Calculated properties

[HSE] tetragonal ZnTa2O6 in P4_2/mnm, tetragonal (remark: doubtful): mean electron effective mass = 2.35 electron masses
[HSE] orthorhombic PtGeO in Pca2_1, orthorhombic: mean electron effective mass = 0.28 electron masses
[LDA] trigonal BiOF in P3m1, trigonal: mean electron effective mass = 1.95 electron masses
[HSE06+D3] Ga6Al2Se5S3 in P3m1, +3% biaxial strain in the (0001) plane: mean electron effective mass = 0.19 electron masses